Calculated properties

At the DD-PBE0 on HSE06 geometries level, interstitial oxygen paired with interstitial fluorine in 4H-silicon carbide (4H polytype, charge 0, spin 1/2, about Cs symmetry, nucleus: C with 1 O at 1.40 Å and 3 Si at 1.84 to 2.22 Å, with the most spin) (remark: this charge is never the stable one) shows a carbon-13 contact hyperfine coupling of 101 MHz, a ¹³C anisotropic hyperfine parameter b (A∥ = a + 2b) of 63.7 MHz and a spin density integrated over the atom's Voronoi cell of 0.602 electrons.